Calculated properties

compound  symmetry  case  functional  remark  effective energy of formation of the defect at low temperature, stoichiometric crystal [eV]
Cu₃Al  Pmmn  Al on the Cu site, Cu(4e) site, setting with a < b  r2SCAN + dilute-defect thermodynamics  not checked against measurements  0.37
Pt₂Si  I4/mmm  native Pt interstitial  PBEsol + dilute-defect thermodynamics  not checked against measurements; may depend on the cell's size  2.57
PdAl  P213  interstitial Pd  PBEsol + dilute-defect thermodynamics  not checked against measurements  3.62
TiSi  Pnma  Ti vacancy  r2SCAN + dilute-defect thermodynamics  not checked against measurements  2.30